Mg-doped polar orthorhombic HfO2 (Pca2₁) with Mg on 3.12% of cation sites and charge-compensating vacancies on 1.56% of O sites, (111) film, biaxial strain ε = +3%, one quasi-random cation arrangement in a Hf31MgO63 cell by r2SCAN+rVV10 -> effective coordination number of Mg 5.3, mean bond length of Mg 2.122 Å, effective coordination number of Hf 6.5, mean bond length of Hf 2.137 Å, effective coordination number of O 3.3, mean bond length of O 2.138 Å
tetragonal (P42/nmc) Hf0.5Zr0.5O2 with Mg on 3.12% of the cation sites and compensating vacancies on 1.56% of the O sites, clamped to the polar phase's (111) plane at -2% biaxial strain, in its own lowest orientation, one quasi-random Zr16Hf15MgO63 cell by r2SCAN+rVV10 (remark: the tetragonal cell is distorted, and is tetragonal only on average) -> effective coordination number of Mg 4.9, mean bond length of Mg 2.062 Å, effective coordination number of Hf 6.5, mean bond length of Hf 2.124 Å, effective coordination number of Zr 6.6, mean bond length of Zr 2.144 Å
monoclinic (P21/c) ZrO2 with Mg on 3.12% of the cation sites and compensating vacancies on 1.56% of the O sites, clamped to the polar phase's (001) plane at +3% biaxial strain, in its own lowest orientation, one quasi-random Zr31MgO63 cell by r2SCAN+rVV10 -> effective coordination number of Mg 5.6, mean bond length of Mg 2.122 Å, effective coordination number of Zr 6.6, mean bond length of Zr 2.143 Å, effective coordination number of O 3.4, mean bond length of O 2.145 Å
tetragonal (P42/nmc) ZrO2 with Mg on 3.12% of the cation sites and Mo on 3.12% of the cation sites, stress-free, one quasi-random Zr30MgMoO64 cell by r2SCAN+rVV10 -> effective coordination number of Mg 5.8, mean bond length of Mg 2.137 Å, effective coordination number of Zr 6.6, mean bond length of Zr 2.151 Å, effective coordination number of Mo 4.0, mean bond length of Mo 1.800 Å